{"formula": "MoP", "sg": "P6̄m2", "case": "freestanding 0.8-nm-thick (0001)-oriented thin film, 5 atomic planes thick, molybdenum outermost on each side", "xc": "RPBE on rescaled r²SCAN geometries", "remark": "functionals differ widely on its moments", "DOS at E_F [states/(eV atom)]": 1.36}
{"formula": "bare GaN(101̄0) surface", "case": "surface Ga atom (bonded to 3 N, and to N of the adsorbate; 0.1 Å below the adsorbate-free surface's top heavy atom) beside intact adsorbed aniline, 1.01 nm⁻² coverage", "xc": "r²SCAN+rVV10", "shortest Ga-N bond distance [angstrom]": 1.84, "largest bond length d(Ga–N) [angstrom]": 1.93, "surface–adsorbate Ga–N bond length [angstrom]": 2.10}
{"formula": "amorphous InGaZnO4 with 6.9 OH per nm²", "case": "surface Ga atom (bonded to 3 O, and to O of the adsorbate; 1.3 Å below the adsorbate-free surface's top heavy atom) beside intact adsorbed O3, coverage 0.86 per nm²", "xc": "HSE06 ΔSCF on r²SCAN+rVV10 geometries", "remark": "its lab check passed, but had no case like this; one small patch, and a learned potential made the glass; the surface is metastable, as it has a lower form; a bond of the surface opens", "Ga 2p3/2 BE shift from the substrate signal [eV]": 0.50}
{"formula": "isolated C⁰–I⁰ atom pair", "case": "lowest state identified, spin-unrestricted SCF", "xc": "scalar-relativistic r²SCAN", "remark": "the basis may hold a barely bound electron too tightly", "total spin squared ⟨S²⟩ at an interatomic distance of 0.15 Å": 0.79}
{"formula": "SiH2N(C(CH3)(NCH(CH3)2))(CH(CH3)2) adsorbed on Co/Si-terminated CoSi(100)", "xc": "RPBE//rev-vdW-DF2", "remark": "the same calculation in rev-vdW-DF2 missed its lab check", "formation energy relative to CH₄(g), NH₃(g), SiH₄(g) and H₂(g) [eV]": 7.99}
{"formula": "the gas-phase dissociation W(CO)(N2) → W(N2) + CO", "xc": "B2GP-PLYP-D3(BJ)//ωB97X-D3(BJ)", "remark": "not checked against measurements; includes a large, rough spin-orbit shift; a ground state's spin is unsure", "dissociation energy at 0 K [eV]": 1.38}
{"formula": "bare AlN(101̄0) surface", "case": "O atom (in ClMoO2; bonded to Mo) of reacted MoO2Cl2 (split into ClMoO2 (on Al and N) and Cl (on Al)), 1.08 nm⁻² coverage", "xc": "r²SCAN ΔSCF on r²SCAN+rVV10 geometries", "remark": "its lab check passed, but had no case like this; other products may be lower", "BE(O 1s) relative to E_vac of the surface prior to adsorption (single-line experimental calibration) [eV]": 535.24}
{"formula": "amorphous gallium zinc oxide with an atomic Ga:Zn ratio of 5:1", "case": "Ga atom (bonded to 4 O; 2.90 Å from the defect) at interstitial H (charge -1; as H on metal; nearest metals Ga at 1.7 Å, Ga at 2.0 Å, Ga at 2.2 Å, Ga at 2.7 Å and Ga at 2.9 Å)", "xc": "r2SCAN", "remark": "such values missed their lab check; a learned potential made the glass; usually not the lowest form at this charge", "nuclear quadrupole coupling constant C_Q of ⁷¹Ga [MHz]": -18.1, "electric field gradient asymmetry parameter": 0.66}
{"formula": "β-Si₃N₄", "case": "Mg(Si), Cs geometry, charge q = 0", "xc": "PBEsol at r²SCAN's lattice", "average Mg–N bond length over 4 bonds to the defect Mg [angstrom]": 1.942}
{"formula": "gaseous tetraisopropoxozirconium (Zr(OiPr)4)", "case": "C atom (bonded to H, O and 2 C; one of 4 alike), isolated-molecule calculation", "xc": "r²SCAN ΔSCF on r²SCAN+rVV10 geometries", "remark": "its lab check passed, but lacked some of these elements", "E_B(C 1s) (E_vac = 0, calibrated to one experimental line) [eV]": 291.72, "ΔBE(C 1s) vs. gas-phase CH₄ (reference C bonded to 4 H) [eV]": 0.88, "initial-state component of the C 1s binding energy shift with respect to C coordinated by 4 H atoms in gaseous CH₄ [eV]": 1.94, "core-hole screening part of the C 1s CLS relative to C coordinated to 4 H in an isolated CH₄ molecule [eV]": -1.06}
{"formula": "clean NiSi(010) slab (Miller indices referred to the Pnma cell with b shortest)", "case": "Mo atom (bonded to 6 C, and to Ni of the surface) of intact adsorbed Mo(CO)6, 0.89 nm⁻² coverage", "xc": "PBEsol ΔSCF on r²SCAN+rVV10 geometries", "remark": "its lab check passed, but had no case like this; the thin slab distorts; the surface is metastable, as it has a lower form; its calibration, in a metal, may not carry over; at best metastable, as a reacted form is lower; a bond of the surface opens; less sure for a transition metal in a compound", "binding energy of the Mo 3d5/2 photoemission line (zero at the Fermi level, calibrated using one measured line) [eV]": 228.07}
{"formula": "surface-fluorinated β-Ga₂O₃(010), 11.6 F nm⁻²", "case": "reaction Ga* + 3 F* + 2 SiI4(g) → Ga vacancy + GaFI2(g) + 2 SiFI3(g) at a top Ga atom (originally bonded to 3 F and 2 O), 1.37 nm² supercell", "xc": "RPBE//r²SCAN+rVV10", "remark": "r2SCAN+rVV10 missed its lab check on which materials etch; the surface is metastable, as it has a lower form", "ΔE_rxn per atom removed (overall reaction) [eV]": 0.06}
{"formula": "an O vacancy with added N near the interface of amorphous HfO2 on amorphous InGaZn4O7", "case": "1.8 Å into the amorphous InGaZn4O7 from interface 1", "xc": "HISS", "remark": "one site in one model; a metastable level in HSE06; the glass itself may hold the carrier; the same calculation in HSE06 missed its lab check", "0/-1 CTL referenced to the VBM of amorphous InGaZn₄O₇ [eV]": 2.76}
{"formula": "perovskite compound CaHfO₃", "case": "coherent (110) layer, biaxial misfit strain u_m = +2%, single Pnma domain, pseudo-cubic axes ordered a ≤ b, strain-clamped response at 0 K", "xc": "r²SCAN+rVV10 with PBEsol's Born charges and ε∞", "remark": "not checked against measurements", "minimum principal static relative permittivity": 23.4, "intermediate principal value of the static permittivity tensor": 24.1, "static dielectric constant ε_s (largest principal component)": 49.1}
{"formula": "wurtzite AlN doped with 16.7% Gd on the cation sites", "case": "(0001) film, -1% biaxial strain, one Al₄₀Gd₈N₄₈ SQS", "xc": "LDA", "remark": "not checked against measurements", "cell parameter a [angstrom]": 3.176, "c-axis lattice parameter [angstrom]": 5.103}
{"formula": "bare Rh(111)", "case": "surface Rh atom (bonded to 9 Rh, and to Ti of the adsorbate; level with the adsorbate-free surface's top heavy atom) beside intact adsorbed TiCl4, coverage 1.01 per nm²", "xc": "RPBE ΔSCF on r²SCAN+rVV10 geometries", "remark": "its lab check passed, but had no case like this", "binding energy of the Rh 3d5/2 photoemission line (zero at the Fermi level, calibrated using one measured line) [eV]": 307.37, "Rh 3d5/2 BE shift from the substrate signal [eV]": 0.15}